| Crystal | Space group | Functional | Remark | Relative energy vs. the C2/m polymorph [meV atom⁻¹] |
|---|---|---|---|---|
| MoAs2 | Pa-3 | vdW-DF-C09 | doubtful: it includes the strain energy of another functional's geometry | 653.6 |
| gallium niobate | Pnc2 | DFT-HSE06 | doubtful: it includes the strain energy of another functional's geometry | 46.88 |
| In2S3 | R-3c | DFT-r2SCAN | - | -10.78 |